When the Ni_In defect in zinc-blende indium antimonide (F4̄3m) is calculated with r2SCAN+rVV10 with HSE06 band edges (remark: this method missed its lab check), the most positive thermodynamically stable charge state is 0.00 e and the lowest stable defect charge state is -1 e.
We ran DD-RSH-CAM on the La_Si defect in c-silicon (remark: this method missed its lab check) and found that its most positive thermodynamically stable charge state is 1 e and its lowest stable defect charge state is -1 e.
We ran HSE06 hybrid DFT on the Ce_Ta defect in B-tantalum pentoxide (remark: not checked against measurements) and found that its most positive thermodynamically stable charge state is 1 e and its lowest stable defect charge state is -2 e.
When the K_Ga defect in wurtzite gallium nitride (P6₃mc) is calculated with HSE06 hybrid DFT, the most positive thermodynamically stable charge state is 1 e and the lowest stable defect charge state is -2 e.
When the Ni_Y defect in YAl₃N₄ (Cm) (an ordered alloy) is calculated with HSE06 hybrid DFT (remark: a charge may not be stable; the carriers may be the host's own; this method missed its lab check), the most positive thermodynamically stable charge state is 4 e.
We ran HSE06 hybrid DFT on the B_Sn defect in alpha-tin monoxide (remark: this method missed its lab check) and found that its most positive thermodynamically stable charge state is 1 e and its lowest stable defect charge state is 0.00 e.
We ran HSE06 hybrid DFT on the Mgᵢ defect in CuAu-ordered Ga₀.₅Al₀.₅As (an ordered alloy) (remark: a further charge may be stable; a lower state may be missing; this method missed its lab check) and found that its most positive thermodynamically stable charge state is 2 e.
We ran r2SCAN with HSE06 band edges on the As_Sc defect in cubic scandium oxide (Ia3̄) (on the 8a site with 6 O neighbours at a mean 2.12 Å) (remark: a further charge may be stable) and found that its most positive thermodynamically stable charge state is 2 e and its lowest stable defect charge state is 0.00 e.
We ran HSE06 hybrid DFT on the Nb_Al defect in alpha-alumina and found that its most positive thermodynamically stable charge state is 2 e and its lowest stable defect charge state is -1 e.
We ran r2SCAN+rVV10 with HSE06 band edges on the Ru_Sb defect in α-antimony telluride (remark: this method missed its lab check) and found that its most positive thermodynamically stable charge state is 0.00 e and its lowest stable defect charge state is -1 e.
When the Pdᵢ defect in rutile (titanium dioxide) is calculated with r2SCAN with HSE06 band edges (remark: a further charge may be stable; a lower state may be missing), the most positive thermodynamically stable charge state is 4 e and the lowest stable defect charge state is 0.00 e.
When Ge_Mo defect in a free-standing 2H-MoSe₂ monolayer is calculated with HSE06 hybrid DFT, the maximum stable defect charge q_max is 1 e and the lowest thermodynamically stable charge state is -2 e.
When Gd on Ge's site in diamond-cubic Ge (Fd-3m) is calculated with DD-RSH-CAM (remark: a charge may not be stable; this method missed its lab check), the most positive thermodynamically stable charge state is 1 e.
When the Na_Cd defect in zinc-blende cadmium sulfide (F4̄3m) is calculated with DD-RSH-CAM (remark: this method missed its lab check), the most positive thermodynamically stable charge state is 1 e and the lowest stable defect charge state is -1 e.
When the Hf_Al defect in Al₇BN₈ (Cm) (an ordered alloy, on the 4b site with 4 N neighbours at a mean 1.90 Å) is calculated with HSE06 hybrid DFT (remark: a lower state may be missing; this method missed its lab check), the most positive thermodynamically stable charge state is 1 e.
When the Zn_Ge defect in α-germanium selenide (Pnma) is calculated with DD-RSH-CAM (remark: a charge may not be stable), the most positive thermodynamically stable charge state is 0.00 e and the lowest stable defect charge state is -2 e.